Simulation summary

Within PBEsol, tetragonal Nb$_2$Ni (space group I4/mcm, no. 140) is found to have a ρλ figure of merit for basal-plane transport of 8.890 10⁻¹⁶ Ω m², a product of resistivity and electron mean free path along the c direction of 7.694 10⁻¹⁶ Ω m², a Poisson's ratio (Hill) of 0.358, a longitudinal acoustic velocity (polycrystalline average) of 5.767 km/s, a transverse sound velocity v$_t$ of the polycrystalline aggregate of 2.714 km/s and a θ$_D$ from the mean sound velocity of 366.8 K.